With DFT-HSE06, we obtain for CaP2 (P2_1/c) an ε_inf of 8.37, a n of 2.89, a birefringence Δn of 0.408, a sub-bandgap reflectance of 0.236 and an electronic polarizability αe of 11.2 Å³ per formula unit. With DFT-r2SCAN, we obtain for Ni2HfSi2 (I4/mmm) a ρ (I ∥ a) at 300 K of 15 μΩ·cm and an electrical resistivity along the c axis at 300 K of 8.3 μΩ·cm. With r2SCAN+U, we obtain for AuNiAgO4 (Imma) an average phonon frequency ⟨ω⟩ of 305 cm^-1, a θD (from mean phonon frequency) of 586 K, a widest gap in the phonon density of states of 0 cm^-1, a zero-point energy of 56.8 meV atom⁻¹ and a constant-volume specific heat (Cv, 298 K) of 0.332 J/g·K. With DFT-r2SCAN, we obtain for monazite-type BiPO4 (P21/c) a wavenumber of the most intense infrared band of 1058 cm^-1, an intensity of the strongest IR band of 1057 km/mol, a total integrated IR intensity of 6044 km/mol and a frequency of the highest polar LO mode of 1155 cm^-1.